Relaxed structures from a DFT study of a Si vacancy near the interface of HfO2/SiO2 on Si0.75Ge0.25(001) strained to Si

They can include metastable forms and reference structures, such as a clean host or a free molecule. Learned potentials proposed many of the starting structures, and made any amorphous part.

A periodic cell (Ge44H8Hf66O260Si199, charge -2), relaxed in HSE06:
577
Lattice="10.8885 10.8885 0 -10.8885 10.8885 0 1.0626 -0.3853 38.1647" pbc="T T T"
O -2.579 8.128 0.125
O -8.057 13.644 0.081
O 2.835 13.643 0.076
O -2.581 19.017 0.131
Si -1.42 9.265 0.216
Si -6.855 14.74 0.243
Si 4.035 14.74 0.238
Si -1.421 20.153 0.218
Si 1.587 1.74 0.343
Si 1.989 7.059 0.307
Si -6.83 9.384 0.294
Si 4.058 9.384 0.293
Si 1.591 12.628 0.34
Si 1.991 17.947 0.307
Si -3.689 6.982 0.411
Si -3.691 17.87 0.417
Si -1.766 3.558 0.501
Si -3.406 12.68 0.517
Si 7.483 12.681 0.509
Si -1.766 14.446 0.509
Si 0.236 8.136 1.515
Si 0.237 19.024 1.515
Ge -5.309 8.177 1.641
Ge 5.577 8.18 1.644
Ge -8.072 10.939 1.557
Ge 2.817 10.938 1.556
Si -5.228 13.657 1.631
Si 5.661 13.655 1.624
Si 3.053 16.384 1.647
Ge -2.593 5.384 1.739
Si 3.048 5.498 1.65
Si -2.392 10.926 1.651
Si 8.494 10.93 1.65
Ge -2.595 16.272 1.746
Ge 0.052 2.754 1.772
Ge 0.056 13.639 1.771
Si -6.608 12.255 2.95
Si 4.282 12.256 2.946
Ge 1.535 4.21 3.012
Si -1.088 6.781 2.964
Si -9.385 9.522 2.982
Si 1.504 9.522 2.982
Ge -3.887 9.605 2.988
Ge 7 9.61 2.989
Ge 1.54 15.096 3.009
Si -1.088 17.671 2.966
Si -3.989 4.092 3.134
Si -6.564 6.796 3.113
Si 4.319 6.8 3.116
Si -3.99 14.981 3.146
Si -1.14 1.291 3.18
Si -1.134 12.175 3.179
Si -2.564 2.718 4.429
Si 0.178 5.508 4.449
Ge -2.497 8.144 4.356
Si -7.99 8.194 4.371
Si 2.894 8.199 4.377
Si -5.293 10.926 4.386
Si 5.591 10.929 4.388
Ge -7.973 13.618 4.365
Si -2.557 13.598 4.428
Ge 2.919 13.614 4.364
Si 0.182 16.391 4.445
Ge -2.499 19.038 4.354
Si -5.249 5.463 4.518
Si 5.63 5.471 4.524
Si -10.65 10.844 4.476
Si 0.244 10.839 4.48
Si 1.566 1.365 5.809
Si -1.181 4.098 5.788
Si 4.241 4.101 5.788
Si -3.861 6.816 5.831
Si 7.024 6.826 5.829
Si 1.547 6.856 5.761
Si -6.623 9.542 5.771
Si -1.164 9.514 5.776
Si 4.264 9.546 5.778
Si 9.723 9.519 5.774
Si -3.93 12.255 5.754
Si 1.571 12.252 5.813
Si 6.952 12.263 5.755
Si -1.175 14.981 5.783
Si 4.247 14.988 5.784
Si 1.552 17.741 5.752
Ge -2.55 10.885 7.134
Ge 8.329 10.893 7.131
Ge -5.29 13.606 7.148
Si 0.186 2.737 7.161
Si -2.494 5.471 7.199
Ge 2.884 5.479 7.162
Si -5.249 8.183 7.162
Ge 0.163 8.153 7.183
Si 5.636 8.192 7.169
Si -7.944 10.928 7.166
Si 2.942 10.926 7.182
Si 0.189 13.618 7.163
Ge 5.586 13.603 7.163
Si -2.502 16.353 7.176
Ge 2.891 16.361 7.155
Ge 0.166 19.037 7.167
Si -1.175 1.367 8.516
Si 1.523 4.1 8.547
Si -6.597 6.816 8.54
Si 4.308 6.802 8.542
Si -3.906 9.528 8.549
Ge -9.341 9.568 8.544
Si -1.182 12.264 8.523
Si 1.523 14.997 8.543
Ge -3.914 4.115 8.561
Si -1.175 6.809 8.625
Si 6.987 9.536 8.557
Ge 1.542 9.572 8.566
Si -6.618 12.254 8.578
Si 4.261 12.255 8.61
Ge -3.906 15.003 8.55
Si -1.181 17.69 8.587
Si 2.943 2.806 9.894
Ge 2.946 8.158 9.949
Si 8.331 8.175 9.927
Si -5.209 10.914 9.914
Si 0.112 10.907 9.92
Si 5.662 10.9 9.947
Si 11.007 10.894 9.906
Si 2.901 13.679 9.919
Si 0.183 16.332 9.935
Si -5.289 5.473 9.952
Si 0.213 5.454 9.965
Si 5.61 5.458 9.952
Ge -7.952 8.169 9.961
Si -2.55 8.207 9.957
Ge -2.554 13.574 9.964
Ge 8.336 13.569 9.964
Si 1.542 1.395 11.1
Si 1.487 12.303 11.17
Si -1.202 4.117 11.271
Si -3.938 6.846 11.28
Si 7.03 6.771 11.264
Si 4.344 9.532 11.294
Si 9.67 9.535 11.331
Si -6.539 9.571 11.267
Si -1.252 15.068 11.261
Si 1.515 17.7 11.327
Si 4.361 4.034 11.367
Si 1.59 6.79 11.367
Si -1.231 9.586 11.379
Si 6.977 12.203 11.419
Si -3.99 12.27 11.395
Si 4.271 15.005 11.362
Ge 0.163 2.663 12.516
Ge -7.948 11.007 12.494
Ge 2.911 10.976 12.499
Ge 0.081 13.607 12.547
Ge -2.584 5.481 12.669
Si 3.052 5.487 12.705
Ge 5.679 8.121 12.693
Ge -5.231 8.212 12.748
Si 0.186 8.189 12.663
Si 2.939 16.436 12.704
Si 0.146 19.063 12.69
Si 8.314 10.815 12.819
Si -2.614 10.944 12.801
Si 5.623 13.609 12.76
Ge -2.759 16.166 12.754
Si -5.057 13.768 12.853
Si -9.285 9.6 13.825
Ge 1.569 4.07 13.86
Si 1.585 9.604 13.89
Ge 1.51 14.998 13.891
Si -1.28 17.694 13.941
Si -1.175 6.858 14.05
Si 9.747 12.215 14.024
Si -6.556 12.276 13.953
Si 4.244 12.2 14.065
Si -1.335 12.43 14.101
Si 6.953 14.997 14.135
Si 4.44 6.744 14.221
Si 4.197 17.826 14.183
Ge 6.995 9.408 14.336
Ge -3.887 9.56 14.345
Si 0.538 0.209 15.24
Si 2.671 2.477 15.169
Si 0.009 5.211 15.179
Si 2.595 13.403 15.205
Si -0.043 16.191 15.187
Si -2.196 2.977 15.28
Si 3.271 8.687 15.31
Si -7.685 8.81 15.325
Si -5.894 10.473 15.34
Si 0.424 11.152 15.285
Si -5.068 5.773 15.423
Si 5.034 10.375 15.352
Si -2.427 14.198 15.425
O -3.73 15.227 15.484
Si 6.372 5.794 15.551
Si 8.084 7.574 15.577
Si -2.666 7.847 15.604
O 1.585 1.375 15.709
O 1.492 12.311 15.718
O -1.095 4.109 15.758
O -1.121 15.107 15.839
O -3.845 6.756 15.875
H 0.751 5.827 16.3
H 0.723 16.837 16.28
O 3.104 3.287 16.521
O 8.165 13.101 16.633
O 3.064 14.166 16.567
O 0.278 10.286 16.692
O -2.754 13.195 16.689
O 0.233 21.194 16.652
O 2.459 8.652 16.787
H 5.268 10.796 16.766
H -5.657 10.89 16.755
O 2.404 19.584 16.8
O 5.135 16.274 16.859
O 5.525 5.685 16.975
O -2.012 8.064 17.113
O -2.19 18.731 17.128
Si 1.266 9.383 17.624
Si 1.194 20.308 17.621
Si 2.645 3.445 18.051
Si 7.891 13.608 18.134
Si 2.609 14.257 18.105
O 6.501 14.436 18.089
O 1.112 4.026 18.195
O -0.836 5.926 18.174
Si -3.023 13.634 18.21
O -0.798 16.796 18.235
Si 5.406 4.78 18.292
Si -1.099 7.514 18.334
O 0.321 8.279 18.344
O -4.406 14.47 18.271
O 1.094 14.859 18.251
Si 5.329 15.531 18.261
Si -1.172 18.362 18.336
O 0.2 19.223 18.307
O -1.626 3.472 18.615
O 3.864 4.367 18.642
O -1.64 14.356 18.716
Si -0.351 4.496 18.772
O -9 10.341 18.775
O 1.958 10.264 18.804
O 2.688 12.789 18.752
O -8.167 12.891 18.771
O 3.847 15.087 18.777
Si -0.351 15.363 18.834
O -3.378 12.356 19.113
O 7.513 12.386 19.106
O -4.95 5.574 19.448
O 5.931 5.668 19.547
Si -8.83 11.707 19.628
Si 2.06 11.631 19.657
O -1.858 7.756 19.788
O -1.9 18.618 19.807
O 0.568 1.342 20.039
O 0.56 12.142 20.046
O -4.212 10.065 20.14
O 6.696 10.074 20.135
O -0.15 4.698 20.359
Si -3.345 11.425 20.407
Si 7.559 11.438 20.394
O -0.123 15.583 20.416
O 9.149 11.146 20.615
O -1.76 11.121 20.651
Si -4.507 5.179 20.952
O 2.915 11.449 21.017
O -7.975 11.476 20.984
Si -4.506 16.08 21.016
Si -0.477 1.046 21.203
O -3.063 4.532 21.243
Si -0.488 11.908 21.221
O -3.064 15.426 21.286
Si -1.685 7.982 21.379
Hf -4.885 8.78 21.445
Hf 6.017 8.784 21.44
Si -1.694 18.861 21.392
O -5.608 15.035 21.622
O 5.279 15.046 21.598
O -4.514 6.646 21.667
O 3.258 5.761 21.841
O 6.372 6.649 21.752
O -0.531 8.936 21.799
O -3.825 12.098 21.789
O 7.082 12.099 21.784
O 3.246 16.646 21.835
O -0.54 19.828 21.789
Hf -1.163 4.466 21.958
O -6.73 8.224 22.05
Hf -1.166 15.345 21.991
O -0.852 2.412 22.072
O 4.176 8.226 22.075
O -0.848 13.287 22.074
O -1.565 6.566 22.226
O -3.036 8.542 22.199
O 7.852 8.55 22.216
O 2.841 3.154 22.325
O 1.574 7.71 22.313
O 2.85 14.035 22.33
O -1.565 17.457 22.257
O 1.564 18.596 22.31
Si 3.885 4.366 22.363
Si 3.887 15.254 22.352
O 0.194 0.285 22.473
Si 3.029 7.188 22.543
O 0.185 11.164 22.498
Si 3.021 18.075 22.534
O -5.461 10.242 22.73
O 5.446 10.236 22.73
Hf -7.769 11.924 22.888
Hf 3.125 11.921 22.916
O 0.39 4.805 23.307
Hf 0.711 9.235 23.294
O 0.388 15.691 23.328
Hf 0.705 20.126 23.283
O -8.282 9.966 23.432
O 2.61 9.958 23.449
Hf -3.31 6.622 23.477
Hf -3.306 17.514 23.518
Hf -4.313 11.731 23.67
Hf 6.586 11.732 23.667
O -6.016 12.801 23.719
O 4.887 12.805 23.72
O 1.594 1.819 23.883
O 1.591 12.709 23.89
O 3.839 4.586 24.019
O -4.418 4.999 23.989
O 3.843 15.481 24.009
O -4.418 15.882 24.008
Hf -0.446 1.543 24.095
O -2.033 4.861 24.108
Hf -0.448 12.429 24.11
O -2.033 15.754 24.139
O 3.352 7.199 24.216
O -5.006 7.597 24.21
O -2.48 12.865 24.171
O 8.41 12.863 24.165
O 3.35 18.095 24.207
Hf 1.84 3.827 24.335
O 5.886 7.595 24.263
Hf -6.44 9.192 24.282
Hf 4.461 9.182 24.284
Hf 1.847 14.716 24.342
O 0.577 7.825 24.823
O 0.585 18.717 24.82
Hf -0.464 6.03 24.883
O -2.162 7.434 24.939
O -0.245 10.607 24.896
O 10.641 10.61 24.883
Hf -0.459 16.923 24.899
O -4.664 10.148 25.048
O -2.148 18.336 24.966
O 6.227 10.154 25.05
Hf 5.041 5.903 25.167
O -7.171 11.2 25.246
O 3.716 11.214 25.24
Hf -3.388 14.486 25.188
Hf 7.504 14.49 25.173
Hf 5.044 16.8 25.15
O 0.115 3.056 25.415
O 0.119 13.944 25.426
O 1.372 5.478 25.617
O 1.378 16.368 25.626
O -4.324 12.559 25.677
O 6.573 12.563 25.678
Hf -6.362 13.063 25.851
Hf 4.537 13.066 25.856
O 2.709 3.002 26.055
O 2.717 13.891 26.058
O -5.308 14.881 26.113
O 5.588 14.89 26.096
Hf 2.157 7.311 26.173
O -7.177 8.765 26.188
O 3.708 8.768 26.186
Hf 2.162 18.201 26.172
O -4.191 6.266 26.492
O 6.705 6.253 26.505
O 3.75 6.018 26.679
O -2.278 9.76 26.678
O 8.615 9.764 26.688
O 3.758 16.906 26.671
O -1.102 5.994 26.762
O -1.094 16.88 26.779
Hf -2.586 7.573 26.936
Hf -0.358 10.419 26.949
Hf 10.535 10.426 26.942
Hf -4.059 10.64 26.906
Hf 6.832 10.642 26.908
O 1.462 0.766 27.018
Hf 8.304 7.573 26.956
O 1.283 9.114 27.036
O 1.459 11.653 27.021
O 1.282 20.003 27.036
O -2.901 3.749 27.07
Hf -7.863 10.462 27.076
Hf 3.025 10.464 27.071
O -2.903 14.631 27.083
O -0.955 1.451 27.205
O -0.959 12.334 27.207
Hf 0.939 2.704 27.317
Hf 0.939 13.59 27.322
O -6.199 11.793 27.512
O 4.697 11.787 27.509
O -4.388 8.825 27.721
O 6.504 8.824 27.723
Hf -4.378 4.911 28.054
Hf -4.376 15.796 28.071
O 1.94 6.894 28.23
O -0.912 7.929 28.177
O 1.949 17.786 28.23
O -0.917 18.813 28.195
O -3.629 12.021 28.339
O 7.262 12.025 28.338
O -0.5 3.909 28.357
O -0.501 14.79 28.366
O 2.24 3.779 28.481
Hf -2.013 13.374 28.545
Hf 8.875 13.382 28.539
O 2.239 14.667 28.482
O 4.907 14.57 28.634
Hf 3.38 5.461 28.66
O -2.862 6.167 28.703
O -5.984 14.576 28.657
Hf 3.381 16.349 28.654
O -2.861 17.049 28.72
Hf -0.93 5.852 28.902
Hf -0.929 16.733 28.914
O -5.67 6.394 29.007
O 5.216 6.398 29.011
O -8.115 9.708 29.042
O 2.775 9.71 29.039
O -0.266 10.32 29.03
O 10.626 10.322 29.023
Hf 0.832 8.502 29.138
Hf 0.831 19.389 29.139
Hf -5.296 12.763 29.362
Hf 5.594 12.766 29.358
O 0.92 1.861 29.517
Hf -5.122 8.331 29.549
O 0.92 12.747 29.521
Hf 5.764 8.334 29.551
O -3.59 14.338 29.575
O 7.298 14.346 29.567
O -5.483 10.484 29.813
O 5.405 10.485 29.813
O -7.161 12.39 30.058
O 3.728 12.393 30.053
O 0.174 6.928 30.269
O 0.184 17.81 30.273
Hf 2.354 2.963 30.362
O -1.621 12.746 30.433
O 9.267 12.75 30.425
Hf 2.353 13.852 30.363
O 2.884 5.099 30.539
O -3.51 8.211 30.531
O 7.376 8.211 30.531
O 2.893 15.985 30.537
Hf -7.277 10.362 30.688
Hf 3.611 10.364 30.687
Hf 0.003 11.362 30.745
Hf 10.891 11.364 30.739
O -1.346 4.637 30.909
O -1.346 15.524 30.916
O 0.898 9.347 31.046
O 0.891 20.235 31.045
O -6.472 8.478 31.058
O 4.413 8.48 31.058
O -5.037 13.371 31.407
O 5.851 13.378 31.401
Hf -2.962 14.115 31.565
Hf 7.927 14.119 31.558
O 1.942 0.832 31.757
O 1.06 3.671 31.824
O 1.946 11.722 31.757
O 1.061 14.563 31.825
Si -0.308 4.481 32.127
Si -3.175 8.396 32.098
Si 7.713 8.396 32.097
Si -0.308 15.37 32.132
O 3.508 3.377 32.219
O -3.819 4.913 32.236
O 3.507 14.264 32.221
O -3.819 15.799 32.241
Hf 0.271 7.853 32.306
O -1.718 18.718 32.348
Hf 0.271 18.741 32.307
O 2.396 7.202 32.419
O -1.718 7.83 32.35
O -1.009 10.974 32.439
O 9.877 10.977 32.432
O 2.397 18.091 32.418
O -3.419 9.938 32.483
O 7.468 9.938 32.48
Hf 2.513 5.175 32.622
Hf 2.515 16.064 32.62
Si -6.062 13.475 32.674
Si 4.828 13.477 32.671
O 0.352 5.798 32.771
O -3.076 12.578 32.791
O 7.81 12.58 32.782
O 0.352 16.687 32.776
O -4.382 7.578 32.909
O 6.508 7.577 32.91
O -7.68 9.828 32.859
O 3.21 9.829 32.861
O -6.643 11.993 33.029
O 4.25 11.993 33.026
O 4.731 5.943 33.1
Hf -6.834 7.941 33.126
Hf 4.053 7.942 33.127
Si -2.476 11.122 33.091
Si 8.41 11.125 33.085
Si -8.152 11.35 33.149
Si 2.741 11.352 33.149
O 4.731 16.831 33.097
O -1.123 3.573 33.23
Si -4.51 5.929 33.247
O -1.121 14.46 33.235
Si 6.378 5.929 33.25
O -5.466 14.186 34.012
O 5.425 14.187 34.008
O 0.288 8.707 34.092
O 0.287 19.596 34.093
O 1.911 0.771 34.46
O 1.913 11.663 34.458
O 2.443 5.192 34.577
O 2.445 16.081 34.576
O -3.703 5.831 34.657
O -2.628 10.94 34.711
O 8.26 10.944 34.704
O -3.704 16.72 34.66
Si -0.911 3.417 34.895
Si -0.911 14.305 34.9
O 3.416 7.596 34.975
O 3.417 18.485 34.974
O 0.616 2.868 35.225
O 0.617 13.758 35.229
O -1.266 4.894 35.427
O -1.631 7.447 35.395
O -2.1 13.369 35.419
O 8.787 13.372 35.414
O -1.268 15.781 35.431
O -1.631 18.334 35.398
O 3.479 2.514 35.48
Si -0.139 8.125 35.529
O 3.48 13.405 35.477
Si -5.786 13.661 35.542
Si 5.104 13.663 35.539
Si -0.139 19.012 35.53
Si 1.948 1.938 35.598
Si -2.407 6.046 35.625
Si 2.438 6.437 35.605
Si 1.95 12.828 35.597
Si -2.408 16.935 35.629
Si 2.44 17.326 35.604
Si -3.089 12.111 35.725
Si 7.799 12.112 35.72
O -4.699 12.436 35.656
O 6.189 12.437 35.653
O 0.931 6.965 35.864
O 0.932 17.854 35.863
O -0.08 9.188 36.779
O -5.456 14.648 36.794
O 5.434 14.65 36.79
O -0.081 20.075 36.781
O 1.858 1.24 37.048
O 1.862 12.127 37.046
O 2.831 5.865 37.071
O -3.03 5.979 37.115
O 2.833 16.754 37.07
O -3.031 16.868 37.12
H -5.122 9.571 37.247
H 5.765 9.571 37.245
O -2.784 11.654 37.228
O 8.107 11.653 37.221
H -0.222 3.597 37.338
H -0.227 14.485 37.343
O -6.879 7.903 37.977
O 4.008 7.903 37.977
